DFT results

[PBEsol ΔSCF on HSE06 geometries] Al2O3 film on (0001)-oriented 4H-SiC, Al atom (bonded to 2 O at 1.74 to 1.78 Å and 1 C at 1.90 Å; 2.9 Å from the defect's centre; 0.4 Å into the amorphous Al2O3 from the interface at the C face (000-1) of 4H-SiC) at an O vacancy (charge +2; 1.8 Å into the amorphous Al2O3 from the interface at the C face (000-1) of 4H-SiC) in a stack (remark: atoms' shifts narrowly missed their lab check; one small model of the interface; includes a wider rearrangement of the stack; atoms move off their sites; the frozen core made Al's shifts 12% off in test molecules): core-level shift (CLS) of Al 2p from its mean binding energy inside the pristine (defect-free) amorphous Al2O3 = 0.09 eV, aluminum 2p chemical shift excluding final-state screening, referred to the average photoemission line inside the amorphous Al2O3 film without the defect = 0.90 eV, core-hole relaxation contribution to the Al 2p chemical shift vs. the defect-free a-Al2O3 interior average = -0.81 eV
[rev-vdW-DF2] bare CoSi2(111), ending in a Si-Co-Si trilayer, ordered monolayer of the carboxylic acid C19H38O2 (R-COOH → RCOO* + ½ H2, R = octadecyl), 5.47 molecules per nm², 2 per cell: number of gauche defects in the tails = 0 per cell, mean number of surface anchoring bonds = 2 per molecule, average O–Si bond length (molecule–surface) = 1.77 angstrom, average O–Co bond length (molecule–surface) = 2.12 angstrom
[r²SCAN] amorphous indium gallium zinc oxide with an atomic ratio of In:Ga:Zn = 1:4:1, nearest metal to an H on metal at an O vacancy holding one H (charge -1; with two electrons trapped on metals) (remark: such values missed their lab check; a learned potential made the glass; some sites may ionize in a larger cell; some sites include a lasting rearrangement of the glass; most sites are probably less stable than at charge +1): average magnitude of C_Q(⁷¹Ga) over 19 such Ga sites = 23.0 MHz, lowest absolute value of e²qQ/h (C_Q) for ⁷¹Ga among 19 such sites occupied by gallium = 8.9 MHz, greatest absolute value of e²qQ/h (C_Q) for ⁷¹Ga among 19 such sites occupied by gallium = 38.8 MHz, std. dev. (1σ) of abs(C_Q) for ⁷¹Ga over 19 sites where the atom is Ga = 8.5 MHz, mean absolute value of the quadrupole coupling C_Q of ⁷¹Ga at the 13 sites bonded to 3 O atoms and 1 H atoms = 22.9 MHz, mean absolute value of the quadrupole coupling C_Q of ⁷¹Ga at the 6 sites bonded to 4 O atoms and 1 H atoms = 23.0 MHz
[r2SCAN+rVV10] H-terminated Si(100)-(2×1) (one H per dimer atom), gain peak (mostly the scissor of CH2 bonded to two C) in the infrared difference spectrum (after less before, reacting groups only, field normal to the surface, 20 cm-1 line width) of the step Si-H* + Ru(EtCp)(dmpd) → Si-Ru(EtCp)* + Hdmpd (dmpd = 2,4-dimethylpentadienyl), 1.2 nm² cell (remark: not checked against measurements; the product may have lower forms): gain in integrated IR intensity per cell, taken as that of one line of matching height = 2.0 km/mol